At the r2SCAN meta-GGA level, Hf at the Y position (Hf(Y)) in AlB2-type yttrium disilicide (on 1 of 12 sublattice sites) shows an electronic DOS in a window of about ±0.4 eV centered on the Fermi energy of 0.489 states/eV per atom.
According to DFT-LDA, Fe substituting for Co (site 2 of 2) in Co3NiSi8 in Pmmm (1 in 6) has an electronic DOS in a window of about ±0.4 eV centered on the Fermi energy of 0.307 states/eV per atom.
According to DFT (PBE), ZrVTeS₇ in P1 has an electronic DOS in a window of about ±0.4 eV centered on the Fermi energy of 0.341 states/eV per atom and an E_mix (ref. ZrVTe₈ and ZrVS₈, both P422) of 16.21 meV atom⁻¹.
At the DFT (PBEsol) level, a neutral missing Al atom (v(Al)) in RhAl₃ in Pm-3m (32 atoms/cell) shows an electronic DOS in a window of about ±0.4 eV centered on the Fermi energy of 0.294 states/eV per atom.
According to DFT (PBE), Ga₄P₃N in P-43m has an electronic DOS in a window of about ±0.4 eV centered on the Fermi energy of 0.041 states/eV per atom and an E_mix (ref. GaN and GaP, both F-43m) of 149.9 meV atom⁻¹.
At the PBE+D3(BJ) level, In at the Ta position (In(Ta)) in TaWS₄ in P-6m2 (on 1 of 4 sublattice sites) shows an electronic DOS in a window of about ±0.4 eV centered on the Fermi energy of 0.236 states/eV per atom.
According to DFT (PBEsol), a neutral missing Si atom (v(Si)) (next to 1 Co, 3 Ni and 1 Si) in HfCoNiSi₂ in C2/m (30 atoms/cell) has an electronic DOS in a window of about ±0.4 eV centered on the Fermi energy of 0.643 states/eV per atom.
At the DFT (PBE) level, neutral P on the Ga site (P(Ga)) (site 2 of 3) in Ga₃BP₃Sb in P3m1 (32 atoms/cell) shows an electronic DOS in a window of about ±0.4 eV centered on the Fermi energy of 0.221 states/eV per atom.
At the DFT (PBE) level, Pb substituting for Al in B2 NiAl in Pm-3m (1 in 16) shows an electronic DOS in a window of about ±0.4 eV centered on the Fermi energy of 0.436 states/eV per atom.
At the RPBE level, Ti4Mn2BeOs in P4/mmm (remark: doubtful) shows an electronic DOS in a window of about ±0.4 eV centered on the Fermi energy of 0.828 states/eV per atom.
According to r2SCAN meta-GGA, GaAlNAs in P3m1 has an electronic DOS in a window of about ±0.4 eV centered on the Fermi energy of 0.110 states/eV per atom.
According to r2SCAN meta-GGA, a neutral C vacancy in Ge5C in P3m1 (24-atom cell) has an electronic DOS in a window of about ±0.4 eV centered on the Fermi energy of 0.159 states/eV per atom.
According to DFT (PBE), neutral Pt on the Li site (Pt(Li)) in ordered Na₀.₅Li₀.₅Pt₂ in F-43m (24 atoms/cell) has an electronic DOS in a window of about ±0.4 eV centered on the Fermi energy of 0.586 states/eV per atom.
According to DFT-LDA, Br at the Te position (Br(Te)) (next to 1 Mo and 2 Re) in MoReS₂Te₂ in Imm2 (on 1 of 8 sublattice sites) has an electronic DOS in a window of about ±0.4 eV centered on the Fermi energy of 0.336 states/eV per atom.
At the rev-vdW-DF2 level, Sb substituting for Te in InBTeF4 in F-43m (1 in 4) (remark: doubtful: the average over energy may be far from the value at the Fermi level itself, and can even change the other way) shows an electronic DOS in a window of about ±0.4 eV centered on the Fermi energy of 0.276 states/eV per atom.
According to rSCAN, a 2D sheet of CuTe (cupric telluride) has an electronic DOS in a window of about ±0.4 eV centered on the Fermi energy of 0.352 states/eV per atom.